Q: What does r²SCAN+D3(BJ) give for Sb substituting for S in GaSF (space group Pnnm) (1 in 8)?
A: The total spin magnetic moment of the cell is 1 μ_B and the largest local spin magnetic moment μ_spin is 0.341 μ_B.

Task: estimate the DFT-LDA result for a neutral F vacancy (site 2 of 3) in CrGe2F6 (space group P-1) (36-atom cell).
Answer: total spin magnetic moment of the cell 15 μ_B and largest local spin magnetic moment μ_spin 3.951 μ_B

Q: What does DFT (PBEsol) give for a sulfur-on-chlorine substitution in trigonal Cl6InNa3 (1/24 substitution)?
A: The total spin magnetic moment of the cell is 1 μ_B and the largest local spin magnetic moment μ_spin is 0.659 μ_B.

Q: What does rVV10 give for a selenium-on-bromine substitution (next to 2 Ge and 1 Mn) in Br6GeMn2 (space group No. 12) (1/24 substitution)?
A: The total spin magnetic moment of the cell is 39 μ_B and the largest local spin magnetic moment μ_spin is 4.506 μ_B.